First-principles data

| Formula | Space group | Theory | Formation energy per atom [eV atom⁻¹] |
|---|---|---|---|
| TaCuSi | Pnma | r2SCAN | -0.4 |
| Ag2HfIrO5 | P2_1/c | r2SCAN | -1.5 |
| Li2LaV2O6 | P4/mmm | r2SCAN | -2.8 |
| Fe5CoPd2N2 | I4/mmm | r2SCAN | -0.1 |
| Cu8W3MoTc4O24 | R-3 | r2SCAN+U | -1.5 |
| Y6B | R-3 | r2SCAN | 0.0 |
| Mo3Ge2 | I4/m | r2SCAN | 0.0 |
| Cr2Si4O11 | C2/m | r2SCAN+U+rVV10 | -2.7 |
| CsRuClO6 | P-1 | r2SCAN | -0.8 |
| Rh3PtIn2Sb2 | Pm | r2SCAN+rVV10 | -0.5 |
| Mn2PtAl | I-4m2 | r2SCAN | -0.6 |
| YCrNbO6 | Pmn21 | r2SCAN+U | -3.0 |
| TiTaCr | P3m1 | r2SCAN | 0.1 |
| W3C2 | P6_3/mcm | r2SCAN | 0.0 |
| Mn3RuGaSb5 | R3m | r2SCAN+rVV10 | -0.1 |
| InSnBSe5 | R3m | r2SCAN+rVV10 | -0.3 |